First-principles data

According to r²SCAN, cubic Mn7O8(AsO4) (F-43m) has a volume of 10.9 Å³/atom.

At the r²SCAN level, orthorhombic PbCrO(BO3) (Pnma) shows a density of 6.51 g/cm³, an energy above competing phases of -22 meV/atom and a cohesive energy of 5.62 eV/atom.

At the PBE level, tetragonal VBeC (P4/nmm) shows a volume of 8.0 Å³/atom.

According to HSE06, orthorhombic LiMg2InSe4 (Pmn2_1) has a computed band gap of 3.11 eV.